crystal & space group & theory & remark & result \\
\hline
Y$_{5}$Te & P4/mmm, no. 123 & PET-OMat-S (machine-learned potential) & - & atomic volume 30.9 A^3/atom \\
D022 MoNi$_{3}$ & - & HSE & doubtful: it includes the strain energy of another functional's geometry & heat of formation 0.11 eV/atom \\